Within RPBE, the symmetric (112)[1-10] tilt GB in CuAl2 (θ phase) decorated with N interstitials (GB solute coverage = 1.21 atoms nm⁻²) (remark: not checked against measurements; may include another fault beside the boundary; a lower structure may exist) is found to have a most-stable-site segregation energy, bulk CuAl2 same-site reference, negative when bound of -0.13 eV.